Calculated properties

[r2SCAN+rVV10] Sc2SnS4 in C2/m: density = 3.48 g/cm^3, energy relative to competing phases = 46 meV/atom, cohesive energy per atom = 5.14 eV per atom
[r²SCAN] PtCuAu6 in #225: density = 18.04 g/cm^3, energy relative to competing phases = 45 meV/atom, cohesive energy per atom = 3.76 eV per atom, density of states at the Fermi level = 0.29 per eV per atom
[r²SCAN] ZrPt6Sn in Fm-3m: density = 17.58 g/cm^3, energy relative to competing phases = 47 meV/atom, cohesive energy per atom = 6.10 eV per atom, density of states at the Fermi level = 0.20 per eV per atom
[r2SCAN+U+rVV10] Ba3NiO4 in R-3: density = 6.08 g/cm^3, energy relative to competing phases = 34 meV/atom
[r2SCAN+D4] HfCl2 in #194: density = 6.52 g/cm^3, energy relative to competing phases = 26 meV/atom
[r2SCAN+rVV10] Zr4Se7S in #156: density = 5.19 g/cm^3, energy relative to competing phases = 1 meV/atom, cohesive energy per atom = 5.42 eV per atom
[r2SCAN+rVV10] TaW3 in #225: density = 18.79 g/cm^3, energy relative to competing phases = 6 meV/atom, cohesive energy per atom = 8.47 eV per atom, density of states at the Fermi level = 0.40 per eV per atom
[r2SCAN+rVV10] CaLaAsTe in P4/mmm: density = 5.15 g/cm^3, energy relative to competing phases = 78 meV/atom, cohesive energy per atom = 4.80 eV per atom